Sc2Rb3Cl9 (R-3c, rhombohedral), at 300 K; r²SCAN+rVV10; phonon frequency at 50% of cumulative κ_lat (grain size 100 nm) 35 1/cm; phonon frequency at 90% of cumulative κ_lat (grain size 100 nm) 317 1/cm
hexagonal antiperovskite Ba3SbN (P6_3/mmc, hexagonal); r²SCAN+rVV10; r.m.s. amplitude of thermal vibration of Ba along the c-axis at T = 298 K 0.153 Å; rms thermal displacement of Ba atoms normal to the c axis at 298 K 0.122 Å; r.m.s. amplitude of thermal vibration of Sb along the c-axis at T = 298 K 0.137 Å; rms thermal displacement of Sb atoms normal to the c axis at 298 K 0.114 Å; r.m.s. amplitude of thermal vibration of N along the c-axis at T = 298 K 0.110 Å; rms thermal displacement of N atoms normal to the c axis at 298 K 0.119 Å
tetragonal BiOI (P4/nmm), at 300 K; r²SCAN+rVV10; frequency at which the normalised accumulated lattice thermal conductivity reaches 50% 41 1/cm; frequency at which the normalised accumulated lattice thermal conductivity reaches 90% 126 1/cm
CuU3O10 (P-1); r²SCAN and HSE06; highest polar LO phonon frequency 934 1/cm
MgP6N12H4 (Cmce, orthorhombic); DFT-r2SCAN; Mg RMS displacement per axis at 0 K 0.055 Å; P RMS displacement per axis at 0 K 0.038 Å; N RMS displacement per axis at 0 K 0.052 Å; H RMS displacement per axis at 0 K 0.136 Å
CuCrSnS4 (Imma); DFT-r2SCAN; mean vibrational wavenumber of the Cu sublattice 119 1/cm; mean vibrational wavenumber of the Cr sublattice 230 1/cm; mean vibrational wavenumber of the Sn sublattice 141 1/cm; mean vibrational wavenumber of the S sublattice 270 1/cm
Ti7Ca2O16 (R-3, rhombohedral); DFT-r2SCAN; Ca RMS displacement per axis at 298 K 0.074 Å; Ti RMS displacement per axis at 298 K 0.066 Å; O RMS displacement per axis at 298 K 0.073 Å
ordered ScSe0.2S0.8 (R-3m, rhombohedral); DFT-r2SCAN; formation energy from the elements -2.05 eV per atom